{"formula": "Hf4ZnN2", "sg": "P21/m", "case": "neutral Zn vacancy, 28-atom cell, from the pure elements", "xc": "PBEsol", "defect formation energy [eV]": 1.6}
{"formula": "Al7Ti", "sg": "Fm-3m, No. 225", "case": "neutral O interstitial defect (O_i), 32-atom supercell, Al-rich conditions", "xc": "LDA", "remark": "doubtful: it includes the strain energy of another functional's geometry", "defect formation energy [eV]": -4.1}
{"formula": "Rh4La2MgSi3", "sg": "P-4m2, No. 115", "case": "neutral antisite Rh on the Si sublattice (RhSi) (5-fold site), 30-atom cell, μi = μi(pure element)", "xc": "PET-OMat-S (machine-learned potential)", "defect formation energy [eV]": 2.0}
{"formula": "Zn3CdSe4", "sg": "Pmm2, No. 25", "case": "neutral Se vacancy (VSe) (next to 1 Cd and 3 Zn), 32-atom cell, μi = μi(pure element)", "xc": "r2SCAN+rVV10", "defect formation energy [eV]": 3.4}